First-principles data

## 3R-NbS2 [R3m]
r2SCAN+D3(BJ) results
volume per atom: 19.4 Å³/atom